Simulation summary

[DFT (LDA)] Sn4SSe3 [P4/mmm]: ΔE_f = -0.5 eV per atom